DFT results

1. gaseous MnCp2, name: bis(cyclopentadienyl)manganese: B2GP-PLYP-D3(BJ)//ωB97X-D3(BJ) (remark: a ground state's spin is unsure) electronic energy of the sextet relative to the doublet -0.17 eV
2. gaseous FeI2(CO)3⁺, doublet, rearranged, cation of: tricarbonyldiiodoiron: r2SCAN-D4//ωB97X-D3(BJ) (remark: a ground state's spin is unsure; lacks the spin-orbit correction) electronic energy of the sextet relative to the doublet 0.69 eV
3. gaseous Mn(EtCp)2, name: bis(ethylcyclopentadienyl)manganese: r2SCAN-D4//ωB97X-D3(BJ) (remark: a ground state's spin is unsure) electronic energy of the sextet relative to the doublet 0.37 eV